formula  case  theory  remark  threshold recoil energy (at which the Hf leaves as HfF4) [eV]
fluorinated monoclinic HfO2(-111), with 18.3 F per nm², then modified (O replaced by 2 F: 2.3 per nm²)  recoil ejection of HfF2 from the surface, outward momentum normal to the surface imparted to the entire HfF₂ moiety, attached via 5 Hf–F bonds with its Hf lying 1.52 Å beneath the topmost atom, 1.31 nm² simulation cell, 0 K  r²SCAN molecular dynamics  not checked against measurements; may be off, as the trajectory didn't conserve energy well; a weaker kick sends it skimming sideways, and might free it in the end; the threshold for a recoil of one of its atoms alone could be quite different  9.55